{"compound": "cobalt disilicide", "space_group": "No. 225", "system": "Si excess of 0.2 at.%", "method": "RPBE + transition-state theory with r2SCAN vibrations", "remark": "the same calculation in r2SCAN missed its lab check on diffusion in compounds; the vibrations may not be converged with the k-points; a lower path may exist", "log10 of the mass-transport (non-tracer) diffusion coefficient of Si in cm²/s at 100 °C": -35.6, "log10 of the mass-transport (non-tracer) diffusion coefficient of Si in cm²/s at 300 °C": -24.7, "log10 of the mass-transport (non-tracer) diffusion coefficient of Si in cm²/s at 400 °C": -21.7}
{"compound": "cobalt monosilicide", "space_group": "No. 198", "system": "Co excess of 0.2 at.%", "method": "PBEsol + transition-state theory with r2SCAN vibrations", "remark": "the same calculation in r2SCAN missed its lab check on diffusion in compounds; the vibrations' electronic state is unsure; a lower path may exist", "log10 of the mass-transport (non-tracer) diffusion coefficient of Si in cm²/s at 100 °C": -32.6, "log10 of the mass-transport (non-tracer) diffusion coefficient of Si in cm²/s at 300 °C": -21.9, "log10 of the mass-transport (non-tracer) diffusion coefficient of Si in cm²/s at 400 °C": -19.0}